Computed values

## Ba2CuGaS4 [P21/m, #11]
DFT-r2SCAN results
nearest neighbours (Ga–S): 2.27 Å
nearest neighbours (Cu–S): 2.32 Å
nearest neighbours (Ba–S): 3.14 Å

## CaGa4 [C2/m, #12]
DFT-r2SCAN results
superconducting temperature at other mu star (0.10): 0.23 K
superconducting temperature at other mu star (0.16): 0.00 K

## TeO2 [C2/c], at 600 K
r2SCAN+rVV10 results
median free path (heat carriers): 10 nm
median speed (heat carriers): 2.3 km/s
median lifetime (heat carriers): 4.8 ps

## LuAlO3 [Pnma, #62], electron transport
HSE06 with spin–orbit coupling results
Seebeck coefficient at 300 K (doping 1e+18 per cm³): -381 μV/K
Seebeck coefficient at 300 K (doping 1e+19 per cm³): -194 μV/K
Seebeck coefficient at 300 K (doping 1e+20 per cm³): -56 μV/K
Seebeck coefficient at 300 K (doping 1e+21 per cm³): -39 μV/K

## ZrSe2 [R-3m, #166], holes
r2SCAN with spin–orbit coupling results
remark: The undoped crystal's own electrons and holes change the coefficient by 10 μV/K or more up to 10¹⁹ per cm³ at 600 K and up to 10¹⁹ at 900 K, and the second set's often at heavier doping and lower temperature too. Those values, of which some even have their sign reversed, hang on the gap, and on giving electrons and holes the same relaxation time. r2SCAN usually makes a gap too narrow. HSE06 gives these bands a gap of 0.71 eV
Seebeck coefficient at 300 K (doping 1e+18 per cm³): 418 μV/K
Seebeck coefficient at 300 K (doping 1e+19 per cm³): 234 μV/K
Seebeck coefficient at 300 K (doping 1e+20 per cm³): 112 μV/K
Seebeck coefficient at 300 K (doping 1e+21 per cm³): 31 μV/K

## ordered Ba1.5Sr0.5NF [Cm, #8]
DFT-r2SCAN results
elastic constant (C46): -4.3 GPa

## La2Hf2O5S2 [I4/mmm, #139], calculated at 300 K
DFT-r2SCAN results
median speed (heat carriers along the worst direction): 2.0 km/s
median lifetime (heat carriers along the worst direction): 50 ps

## ordered BeTe0.75Se0.25 [P-4m2, #115], holes
r2SCAN with spin–orbit coupling results
highest power factor over relaxation time (300 K): 5.3 ×10¹⁰ W/(m K² s)
highest power factor over relaxation time (600 K): 16 ×10¹⁰ W/(m K² s)
highest power factor over relaxation time (900 K): 27 ×10¹⁰ W/(m K² s)

## alpha-AgSbS2 [C2/c, #15], electron transport
r2SCAN with spin–orbit coupling results
highest power factor over relaxation time (300 K): 8.0 ×10¹⁰ W/(m K² s)
highest power factor over relaxation time (600 K): 16 ×10¹⁰ W/(m K² s)
highest power factor over relaxation time (900 K): 22 ×10¹⁰ W/(m K² s)

## Li6UO6 [R-3m, #166]
DFT-r2SCAN results
electron Frohlich coupling: 9.24
mean longitudinal polar phonon: 89 meV

## BaSr2AlO4F [I4/mcm, #140], calculated at 300 K
DFT-r2SCAN results
lattice thermal conductivity: 3.5 W/(m K)
isotopically pure lattice thermal conductivity: 3.5 W/(m K)
lattice thermal conductivity in 100 nm grains: 2.6 W/(m K)
lattice thermal diffusivity: 1.5 mm²/s
isochoric heat capacity: 2.30 MJ/(m³ K)
heat capacity weighted anharmonic linewidth percent of frequency: 2.1

## Rh2As [Pnma]
DFT-r2SCAN results
volume: 14.3 Å³/atom